* amorphous HfO2 with 6.7 OH per 100 Å² of surface, reaction O-H* + ZrCl4 → O-ZrCl3* + HCl at a full inhibitor layer of butanethiol (bound by BuSH + OH* → C4H9S* + H2O; 3.3 per nm²), less one molecule per cell,, 1.19 nm² cell, gas at 10 Pa: transition-state theory on rev-vdW-DF2//r²SCAN+rVV10 (remark: not checked against measurements; an unconfirmed saddle; one patch of a glass that a learned potential made; the separated products may be too high; with estimated vibrations) log10 of the net rate per site in s⁻¹ at 150 °C, for this reaction in the absence of competing ones 2.3, log10 of the net rate per site in s⁻¹ at 250 °C, for this reaction in the absence of competing ones 3.6, log10 of the net rate per site in s⁻¹ at 350 °C, for this reaction in the absence of competing ones 2.9
* bare TiN(100), reaction [C4H10N]* + Mo(CO)6 → [C4H10N]Mo(CO)5* + CO at a full inhibitor layer of butylamine (bound by BuNH2 → C4H10N* + ½ H2; 5.6 per nm²), less one molecule per cell,, 1.78 nm² cell: optB88-vdW//r²SCAN+rVV10 (remark: not checked against measurements; from a constrained structure, not a true saddle) ΔETS (vs. separated reactants) 1.26 eV, ΔE‡ (from the adsorbed state) 1.73 eV
* clean Cu(110) surface, HfCl4 adsorbed on a full inhibitor layer of butanethiol (bound by BuSH → C4H9S* + ½ H2; 5.6 per nm²), 1.08 nm² cell: rev-vdW-DF2//r²SCAN+rVV10 (remark: not checked against measurements) molecular adsorption energy, E(surface + molecule) − E(surface) − E(molecule) -0.29 eV
* amorphous SiO2 with 4.1 OH per 100 Å² of surface, reaction Co(CO)3(NO) → Co(CO)2(NO)* + CO at a full inhibitor layer of (dimethylamino)trimethylsilane (bound by SiMe3(NMe2) + H* → SiC3H9* + C2H7N; 2.8 per nm²), 1.45 nm² cell: HSE06-D3(BJ)//r²SCAN+rVV10 (remark: not checked against measurements; its electronic state is in doubt; one patch of a glass that a learned potential made; the slab has a lower form) ΔETS (vs. separated reactants) 0.95 eV, ΔE‡ (from the adsorbed state) 1.43 eV, shift of the transition-state energy by the inhibitor, inhibited less uninhibited surface, each at its best site 0.33 eV, ΔE_rxn (separated reactants → adsorbed products) 0.96 eV, reaction energy between isolated reactants and isolated products 1.09 eV